the N_O defect in amorphous InGaZnO4 with a low mass density of 4.75 g cm⁻³ (site average) was studied in r²SCAN (remark: a learned potential made the glass; not checked against measurements, and a related check on crystals missed; the sites that gave a value needn't be typical), where its V_O filling energy per ½N2 (charge +2 vacant, -1 occupied, ε_F at the CBM, negative if energy is released) equals 0.04 eV.

the gas-phase dissociative electron attachment e⁻ + MoMeF3 → MoF3⁻ + CH3 was studied in ωB97M-V//ωB97X-D3(BJ) (remark: not checked against measurements; a ground state's spin is unsure), where its thermochemical threshold at 0 K equals 1.06 eV.

An N atom (in C6H20HfN3O3Sn; bonded to 2 C, Sn and Hf) of the adsorbed product of the step Hf-O-H* + Sn(NMe2)4 → Hf-O-Sn(NMe2)3* + HNMe2 (earlier: HfCl4 binds at O-H and loses Cl as HCl, then H2O replaces the grafted group's Cl with OH, releasing HCl (three times)) on hydroxylated α-cristobalite SiO2(101) (single silanols, 4.9 OH/nm²) (at a coverage of 0.61/nm²) was studied in r²SCAN ΔSCF on r²SCAN+rVV10 geometries (remark: not checked against measurements; the product may have lower forms), where its ΔE_B(N 1s) vs. gas-phase Sn[N(CH3)2]4 (N bonded to 2 C and Sn) equals 1.22 eV, its ΔBE_initial(N 1s) vs. N bonded to 2 C and Sn in Sn(NMe2)4(g) equals 1.89 eV and its final-state (screening) part of the N 1s shift (relative to N bonded to 2 C and Sn in gaseous Sn(NMe2)4) equals -0.67 eV.

An Al atom (bonded to 5 O at 1.80 to 2.18 Å; 6.0 Å into the amorphous Al2O3 from the interface) in a stack of Al2O3/Ge(001) was studied in r²SCAN ΔSCF on HSE06 geometries (remark: atoms' shifts narrowly missed their lab check; one small model of the interface; the frozen core made Al's shifts 12% off in test molecules), where its Al 2p chemical shift from the average binding energy in the bulk-like region of the amorphous Al2O3 equals 0.40 eV.

A Zn atom (neighbours O at 1.89, 1.96 and 1.98 Å; nearest metal In at 2.77 Å; 1.91 Å from the defect) with the most spin in its sphere at an O vacancy (charge +1; the missing O was bonded to 3 In and 1 Zn; nearest metals Zn at 1.9 Å, In at 2.1 Å, In at 2.6 Å, In at 2.6 Å and In at 3.2 Å) in a-InGaZnO (In:Ga:Zn = 2:1:3) was studied in r²SCAN (remark: a learned potential made the glass; it may ionize in a larger cell; this form is never the stable one in HSE06), where its local s spin magnetization inside the PAW sphere equals 0.063 electrons, its p-electron spin moment of the atom within its PAW sphere equals 0.062 electrons and its local d spin magnetization in the PAW sphere equals 0.006 electrons.

monoclinic Hf0.5Zr0.5O2 (P21/c) alloyed with Si at 9.38% of the metal sites (0 GPa, Zr15Hf14Si3O64 quasirandom supercell, single configuration) was studied in r²SCAN+rVV10 (remark: the monoclinic phase is strongly distorted), where its monoclinic angle β equals 98.3 ° and its average volume per cation equals 34.17 Å^3.

Within HSE06 on r²SCAN+rVV10 geometries, Mg and Hf co-doped wurtzite AlN (16.7% and 16.7% of cation sites, respectively) ((0001) growth plane, 0% biaxial strain, disorder represented by a single quasi-random Al32Mg8Hf8N48 supercell) (remark: this method missed its lab check) is found to have a calculated bandgap (counting any defect levels) of 3.47 eV.

Cu on Ti's site in anatase TiO2 (I41/amd) (charge +2, spin 5/2, about Cs symmetry, nucleus: O with 3 Ti at 1.91 to 2.03 Å, 3.88 Å from the atom with the most spin, mean of 2 alike) was studied in DD-PBE0 on HSE06 geometries (remark: a lower, rearranged state exists), where its ¹⁷O isotropic hyperfine coupling constant equals -2.17 MHz, its anisotropic part b of the ¹⁷O hyperfine interaction (A∥ = a_iso + 2b) equals -1.84 MHz, its quadrupolar coupling constant χ of oxygen-17 equals 1.38 MHz and its ∫(ρ↑ − ρ↓) dV over the atom's Voronoi cell equals 0.059 electrons.

Within r²SCAN+rVV10, a lone Rh adatom on Rh(111) capped with one pseudomorphic Ru monolayer (remark: this method missed its lab check on metal adatoms; the program warned about an electronic state; the slab's magnetism may be an artefact; the added element's arrangement is assumed) is found to have an adatom adsorption energy, E_ads = E(slab+atom) − E(slab) − E(atom) of -5.143 eV.

Within PBEsol + Boltzmann transport, Cu2SrSi2 (I4/mmm, #139) (remark: the same calculation in r2SCAN missed its lab check) is found to have a phonon-limited electrical resistivity along a at 295 K of 11.1 micro-ohm cm, a ρ_c(295 K), phonon-limited of 7.21 micro-ohm cm and a direction-averaged phonon-limited resistivity at 295 K of 9.40 micro-ohm cm.

the Ru(OH)* → Ru* + OH* step on aluminum-terminated RuAl(100) was studied in harmonic transition-state theory on optB88-vdW//rev-vdW-DF2 (remark: the same calculation in rev-vdW-DF2 missed its lab check on barriers), where its log10 k_fwd (s⁻¹) at 200 °C equals 9.9, its log10 k_fwd (s⁻¹) at 300 °C equals 10.2, its log10 k_fwd (s⁻¹) at 400 °C equals 10.4 and its log10 of the site-normalized backward rate constant in s⁻¹ at unit coverages, 300 °C equals 7.0.

Within HSE06 (partly with r²SCAN force constants) + T-matrix and Boltzmann transport, H on O's site in monoclinic HfO2 (P21/c) (threefold O site, charge -1, H relaxed off the site, no free-carrier scattering, averaged over directions) (remark: the same calculation in r2SCAN missed its lab check on dopants that give free carriers; the defect's scattering is probably a little low; the change in the bonds probably reaches beyond the atoms calculated; the host's anharmonic force constants fit less well than usual; rough, as an atom is too loosely held to be harmonic) is found to have a κ_L at 300 K with 1 × 10¹⁷ defects/cm³ of 13.0 W/mK, a κ_L at 300 K with 1 × 10¹⁸ defects/cm³ of 13.0 W/mK, a lattice thermal conductivity (LTC) with 1 × 10^19 defects/cm^3 at T = 300 K of 12.5 W/mK, a phonon thermal conductivity at 300 K and a defect density of 1 × 10²⁰ cm⁻³ of 9.79 W/mK and a phonon thermal conductivity at 300 K and a defect density of 1 × 10²¹ cm⁻³ of 5.12 W/mK.

an isolated pair of neutral Se and Rh atoms (lowest electronic state found, head-on collision, by centre-of-mass energy) was studied in scalar-relativistic Hartree-Fock (remark: not checked against measurements), where its r_min at 1000 eV equals 0.637 angstrom and its r_min at 3000 eV equals 0.4596 angstrom.

Within LAK on r²SCAN geometries, the 84 O atoms in amorphous In-Ga-Zn oxide (In:Ga:Zn = 1:3:6) (defect-free, quenched sample 2) (remark: such values missed their lab check; a learned potential made the glass) is found to have a ¹⁷O C_Q magnitude averaged over all sites of 3.07 MHz, a ⟨abs(C_Q)⟩ of ¹⁷O over the 31 sites with 3 metal–O bonds each of 4.24 MHz and a ⟨abs(C_Q)⟩ of ¹⁷O over the 52 sites with 4 metal–O bonds each of 2.37 MHz.

Within HSE06 (partly with r²SCAN force constants) + T-matrix and Boltzmann transport, As on B's site in BN (F-43m) (charge +1, 1 unpaired electron, no free-carrier scattering) (remark: the same calculation in r2SCAN missed its lab check on dopants that give free carriers; the defect's scattering is probably a little low; leaves out scattering by the defect's spin or reorientation; from a small supercell, whose images affect the defect strongly) is found to have a defect concentration giving Δκ_L/κ_L,0 = −10% at 300 K of 2.4e+18 per cm³ and a defect concentration giving Δκ_L/κ_L,0 = −50% at 300 K of 4.5e+19 per cm³.

Within r²SCAN+rVV10, the reaction Mo(NtBu)2(NMe2)2 → Mo(NtBu)(NMe2)2* + NtBu* (Mo(NtBu)2(NMe2)2 = bis(tert-butylimido)bis(dimethylamido)molybdenum) on bare C54-TiSi2(001) (1.57 nm² cell) (remark: other bonds change too; the slab has a lower form) is found to have a Bader net atomic charge of the reacting Ti at the saddle point of 1.55 e, a Bader net atomic charge of the reacting Mo at the saddle point of 1.53 e and a Bader net atomic charge of the reacting N at the saddle point of -1.21 e.

Within r²SCAN molecular dynamics, one impact of a neutral 15 eV Ar atom on bare Si(100)-p(2×2) surface with asymmetric dimers (incident along the normal, on a line that passes 1.79 Å from Si at the top and 0.84 Å from Si 1.4 Å below the top, slab at 0 K) (remark: one trajectory, not a mean) is found to have a final KE of the retained atoms (t = 297 fs) of 4.97 eV, a rise in the system's potential energy when the run ends at 297 fs of 5.13 eV and an energy extracted by the damping forces emulating the rest of the solid over the whole 297 fs run of 2.07 eV.

Within rev-vdW-DF2, CHOH(ads) on O-precovered Mo(110) with an O areal density of 10.7 × 10^14 cm⁻² (surface cell area 1.12 nm²) (remark: this method missed its lab check on clean surfaces; the layer has a lower arrangement that the search missed) is found to have a formation energy referenced to gas-phase CH4, H2O and H2 of 1.18 eV.

Within HSE06, the point defect Zr_Si in alpha-Si3N4 (substitutional on Wyckoff letter c (multiplicity 6), nitrogen coordination number 4, mean neighbour distance 1.74 Å) is found to have a nearest-neighbor Zr-N distance (charge state -4) of 2.09 angstrom and an off-center distance of the Zr dopant, charge state -4 of 0.55 angstrom.

the reaction Si(SiCl3)Cl2(g) → Si(SiCl3)Cl(g) + Cl(g) was studied in ωB97M-V//ωB97X-D3(BJ) (remark: not checked against measurements), where its bond dissociation energy at 0 K equals 3.35 eV.

Within r²SCAN, the (V_N–H_i) defect complex in GaN (minimum-energy configuration at every charge state) (remark: not checked against measurements) is found to have a relaxation volume ΔV_rel of the 0 charge state of 1.8 Å^3, a formation energy sensitivity to equibiaxial tensile strain in the (001) plane for the defect with charge 0, ∂E_form/∂ε of -59 meV/%, a dE_f/dε for uniaxial stress ∥ [100] (ε > 0 in tension, q = 0, min. over orientations) of -39 meV/% and a maximum ∂E_form/∂ε over orientations, uniaxial tension along [100] with lateral relaxation, charge state 0 of 19 meV/%.

The cubic stacking inclusion, four layers thick, on (0001) in GaP (P63mc, #186) (for the two interfaces together) was studied in r²SCAN (remark: not checked against measurements), where its planar fault energy equals -101 mJ/m² and its unrelaxed fault energy equals -96.8 mJ/m².

Within rev-vdW-DF2, CH3C(C)CCH3* on mixed Ru/Si-terminated RuSi(110) (CsCl structure) is found to have an adsorbate net charge from Bader charge analysis of -1.65 e, a ΔΦ_ads at an area of 0.97 nm² per adsorbate of -0.72 eV and a highest harmonic vibrational frequency of the adsorbate of 3027 cm⁻¹.

Within r²SCAN+rVV10, the perovskite polymorph of NdInO3 (Pnma structure fully optimized at 0 GPa, pseudocubic axes chosen so that a ≤ b ≤ c) is found to have a cell length a of 4.070 angstrom, a lattice parameter b of 4.085 angstrom, a c lattice parameter of 4.085 angstrom and a volume per f.u. of 67.83 Å^3.

Within r²SCAN, W on Hf's site in HfZrO4 (Pc) (net spin 1 μB at charge +1 and 2 μB at charge 0) (remark: the host also self-traps holes; such values missed their lab check) is found to have a PL FWHM (0 K, hole capture, initial charge 0) of 0.52 eV.

Within HSE06-D3(BJ)//r²SCAN+rVV10, the etch reaction MgCl2(s) + 2 N2H4(g) → MgCl2(N2H4)2(g) of periodic bulk crystal of MgCl2 (R-3m) (remark: only r2SCAN+rVV10 has a lab check's verdict) is found to have an overall reaction energy per atom removed of 0.12 eV.

Within r²SCAN with HSE06 band edges, the point defect Zn_In in bixbyite In2O3 (Wyckoff position 24d, coordinated by 6 O at an average distance of 2.19 Å) (remark: a further charge may be stable; this method missed its lab check) is found to have a most positive stable charge state of 2 e and a q_min (lowest stable charge state) of -1 e.

the reaction Co(Cp)* → Co* + (Cp)* on Si-terminated CoSi2(111) precovered with 16.1 Si per nm² (surface cell area 1.12 nm²) was studied in rev-vdW-DF2 (remark: this method puts whole depositions too far uphill), where its surface reaction energy ΔE, each adsorbate in its own cell equals 1.09 eV.

atomic nitrogen on the bare Co(0001) surface (surface coverage 1.19 /nm²) was studied in RPBE (remark: the same calculation in r2SCAN+rVV10 missed its lab check), where its adsorption energy, negative when adsorption is favourable equals -4.89 eV and its adsorption energy relative to ½ N2 equals 0.18 eV.

Within transition-state theory on r²SCAN+rVV10, RuO4 adsorbed on a full inhibitor layer of benzotriazole (bound by benzotriazole → C6H4N3* + ½ H2; 4.7 per nm²), less one molecule per cell, on pristine Cu(111) (1.48 nm² supercell) (remark: not checked against measurements; it binds more strongly between the inhibitors; the adsorbed precursor is ionized, so this holds only at about one per cell; with estimated vibrations) is found to have an Arrhenius E_des for intact molecular desorption at 250 °C of 0.66 eV, a lg(A/s⁻¹) for desorption of the undissociated molecule, T = 250 °C of 15.4, a log10(k_des/s⁻¹) for molecular desorption at 150 °C of 7.5, a log10(k_des/s⁻¹) for molecular desorption at 250 °C of 9.0 and a log10(k_des/s⁻¹) for molecular desorption at 350 °C of 10.0.

gaseous Au(OH) (name: hydroxogold) was studied in binary-encounter-Bethe (BEB) theory on Hartree-Fock orbitals with an ωB97M-V threshold (remark: not checked against measurements; Hartree-Fock's electronic state may differ from DFT's), where its total electron ionization (EI) cross-section maximum equals 7.96 Å² and its electron energy at the ionization cross section maximum equals 84 eV.

wurtzite GaN doped with 50% Lu on the cation sites (0 GPa, Ga24Lu24N48 quasirandom supercell, single configuration) was studied in r²SCAN+rVV10 (remark: this method missed its lab check), where its in-plane optical dielectric constant (perpendicular to c) equals 5.89 and its high-frequency dielectric constant parallel to the c axis equals 6.11.